Crystal, Case, Functional, Remark, ¹⁷O quadrupole coupling C_Q (eQV_zz/h) [MHz], EFG tensor asymmetry
a-InGaZnO4 obtained at a quenching rate of 3 K ps⁻¹, "O atom (bonded to 2 Ga and 1 Zn; 2.92 Å from the defect) at an O vacancy holding two H (charge +2; as one H on metal and a hydroxyl; the missing O was bonded to 2 In, 1 Ga and 1 Zn; nearest metals Ga at 1.9 Å, Zn at 2.1 Å, In at 2.3 Å, In at 2.5 Å and Zn at 3.3 Å)", DFT (r2SCAN), such values missed their lab check; a learned potential made the glass, 5.36, 0.63